DFT results

With PBEsol, we obtain for a sheet of GeBi2Te4 (on the lattice of MnBi2Te4) an ionization potential (IP) of 5.1 eV.
Calculations on a sheet of GaTe (on the lattice of GaSe) with PBEsol yield an ionization potential (IP) of 4.4 eV.
Calculations on a two-dimensional crystal of PtS$_2$ (platinum disulphide) with PBEsol yield an ionization potential (IP) of 6.3 eV.
Calculations on a two-dimensional crystal of CdSnO$_2$ with PBE+SOC (remark: doubtful) yield an ionization potential (IP) of 3.5 eV.
Calculations on a sheet of GeSb2Se2Te2 (-1.5% uniaxial strain along a shortest lattice vector) with r²SCAN+SOC (remark: doubtful) yield an ionization potential (IP) of 5.9 eV.
Calculations on a two-dimensional crystal of ReWNbS$_6$ (biaxial strain ε$_∥$ = +2.4%) with PBE yield an ionization potential (IP) of 5.6 eV.
With PBE, we obtain for a two-dimensional crystal of ReNbS$_4$ (biaxial strain ε$_∥$ = +2.4%) an ionization potential (IP) of 5.6 eV.
Calculations on a two-dimensional crystal of ordered PbS$_{0.5}$Se$_{0.5}$ with r2SCAN (remark: doubtful) yield an ionization potential (IP) of 4.5 eV.
Calculations on a two-dimensional crystal of Mo$_3$S$_5$Te (biaxial strain ε$_∥$ = +0.5%) with PBEsol (remark: doubtful) yield an ionization potential (IP) of 5.3 eV.
Calculations on a two-dimensional crystal of BiMnSbTe$_4$ with HSE06 yield an ionization potential (IP) of 4.9 eV.
With optB88-vdW, we obtain for a two-dimensional crystal of SnHfS$_4$ an ionization potential (IP) of 6.9 eV.
With HSE06, we obtain for a two-dimensional crystal of SnHfN$_2$Cl$_2$ (remark: doubtful) an ionization potential (IP) of 7.7 eV.
Calculations on a sheet of HgCdCl4 with r2SCAN yield an ionization potential (IP) of 8.0 eV.
Calculations on a sheet of CdBr2 with PBEsol yield an ionization potential (IP) of 7.2 eV.
Calculations on a two-dimensional crystal of SnHfS$_2$Se$_2$ with HSE06 yield an ionization potential (IP) of 6.2 eV.
Calculations on a two-dimensional crystal of Bi$_2$Se$_2$Te (biaxial strain ε$_∥$ = +1.6%) with LDA yield an ionization potential (IP) of 6.2 eV.
With PBEsol, we obtain for a two-dimensional crystal of NaNbCl$_6$ (sodium hexachloroniobate(V)) an ionization potential (IP) of 7.7 eV.
Calculations on a two-dimensional crystal of ordered WS$_{1.5}$Se$_{0.5}$ with r2SCAN (remark: doubtful) yield an ionization potential (IP) of 5.5 eV.
With HSE06, we obtain for a two-dimensional crystal of LaGdBr$_6$ (constrained to the GdYBr$_6$ lattice) an ionization potential (IP) of 8.4 eV.
Calculations on a two-dimensional crystal of BiSbTe$_3$ with TPSS yield an ionization potential (IP) of 5.2 eV.
With PBE+D3(BJ), we obtain for a sheet of Bi2InSb3Se9 (remark: doubtful) an ionization potential (IP) of 5.4 eV.
With PBE, we obtain for a two-dimensional crystal of ordered W$_{0.5}$Mo$_{0.5}$Te$_2$ (+1.5% uniaxial strain along the shortest lattice vector) an ionization potential (IP) of 4.8 eV.
With HSE06@PBE, we obtain for a two-dimensional crystal of ordered SnSe$_{0.5}$S$_{1.5}$ (biaxial strain ε$_∥$ = +0.75%) an ionization potential (IP) of 7.1 eV.
Calculations on a sheet of InGaSe2 with MS2 (remark: doubtful) yield an ionization potential (IP) of 6.2 eV.
With HSE06, we obtain for a sheet of WMoSe4 (+2.4% uniaxial strain in its plane, at right angles to a shortest lattice vector) an ionization potential (IP) of 5.6 eV.
With HSE06@PBE, we obtain for a two-dimensional crystal of SnMg$_2$Br$_6$ (biaxial strain ε$_∥$ = -3%) an ionization potential (IP) of 6.7 eV.
Calculations on a two-dimensional crystal of PdTe$_2$ (palladium ditelluride) (biaxial strain ε$_∥$ = -1%) with HSE06@PBE yield an ionization potential (IP) of 5.6 eV.
With PBEsol, we obtain for a two-dimensional crystal of ordered Hf$_{0.5}$Ti$_{0.5}$S$_3$ (remark: doubtful) an ionization potential (IP) of 5.7 eV.
With PBEsol, we obtain for a two-dimensional crystal of ordered W$_{0.5}$Mo$_{0.5}$S$_2$ (uniaxially strained in-plane by -1%, normal to a shortest lattice vector) an ionization potential (IP) of 5.8 eV.
With r2SCAN, we obtain for a two-dimensional crystal of ordered GaSe$_{0.5}$S$_{0.5}$ (remark: doubtful) an ionization potential (IP) of 6.4 eV.
Calculations on a two-dimensional crystal of B$_2$PN with LAK yield an ionization potential (IP) of 5.1 eV.
Calculations on a two-dimensional crystal of ordered MoSe$_{0.5}$S$_{1.5}$ (biaxial strain ε$_∥$ = +0.8%) with PBEsol yield an ionization potential (IP) of 5.8 eV.